With a mean-field microkinetic model on r2SCAN+rVV10//rev-vdW-DF2 (worse than guessing on published processes), we obtain for thermal ALD of Mo on Mo(110) from Mo(CH2CHCH2)4, then HCOOH (doses: 10 Pa for 2 s then 100 Pa for 10 s, with 5 s purges) (remark: this model missed its lab check; the precursor already loosens a ligand as it lands; the model has no sink for the precursor's carbon, so any that stays limits growth; saturation is unsure, as dense layers rebuild the surface; no growth of Mo, with solid C favoured; that may be false, as this functional puts deposition too far uphill; a gap in growth may be false, as a full layer can jam in the model) a net growth per cycle (GPC) of Mo at 300 °C of 0.00 atoms/nm².